GaWTi2 in P4/mmm, (110) face by r²SCAN -> surface energy σ 2.35 J/m2
InSb3Se6 in P21/m, (10-1) face by r2SCAN+rVV10 -> surface energy σ 0.30 J/m2
EuCsAsS3 in P21/c, (11-1) face by r2SCAN+rVV10 -> surface energy σ 0.40 J/m2
NiSi2 in Fm-3m, (111) surface, no spin by DFT-LDA -> surface energy σ 1.29 J/m2
Cd8AgSb15 in C2, (120) face by r2SCAN+rVV10 -> surface energy σ 0.47 J/m2
Pt3Lu5 in P63/mcm, (0001) face by r²SCAN -> surface energy σ 1.05 J/m2
Zn2SnGeN4 in Pc, (100) surface by r2SCAN+rVV10 -> surface energy σ 1.95 J/m2
NbIn31Te16Se32 in Cm, (20-1) face by r2SCAN+rVV10 -> surface energy σ 0.47 J/m2
Mo4W5 in I4/mmm, (332) face by r²SCAN -> surface energy σ 3.44 J/m2
RhMg2Ce in Cmcm, (111) face by r²SCAN (remark: perhaps lowered by a distortion) -> surface energy σ 1.02 J/m2
V6CoSi in Pm-3, (211) surface, no spin by r²SCAN -> surface energy σ 2.84 J/m2
SnAg2Pd5 in I4/mmm, (112) face by r²SCAN -> surface energy σ 1.44 J/m2
Ti4ZnN2 in Cmcm, (001) surface by r²SCAN -> surface energy σ 2.28 J/m2
NbCsN2 in Fd-3m, (331) face by r²SCAN (remark: may be polar) -> surface energy σ 1.33 J/m2
SnIn2ZnN4 in Pmn21, (230) face by r²SCAN -> surface energy σ 1.47 J/m2
VSCl in Pmmn, (011) surface by r2SCAN+rVV10 -> surface energy σ 0.25 J/m2
LiCuGa2S4 in I-4, (102) surface by r2SCAN+rVV10 -> surface energy σ 0.76 J/m2
EuRbAsSe3 in P21/c, (011) face by r2SCAN+rVV10 -> surface energy σ 0.40 J/m2
LiScSiO4 in Pnma, (121) surface by r2SCAN+rVV10 -> surface energy σ 1.44 J/m2
Ag2HgSnS4 in Pmn21, (120) surface by r2SCAN+rVV10 (remark: perhaps lowered by a distortion) -> surface energy σ 0.32 J/m2
wurtzite AlN in P63mc, (11-20) surface by r²SCAN -> surface energy σ 2.51 J/m2
Ga15FeSi16O48 in P31m, (10-11) face by r²SCAN -> surface energy σ 1.23 J/m2
CuRbTe2 in P21/c, (011) face by r2SCAN+rVV10 -> surface energy σ 0.28 J/m2
VTl3Se2S2 in Fmm2, (110) face by r2SCAN+rVV10 -> surface energy σ 0.31 J/m2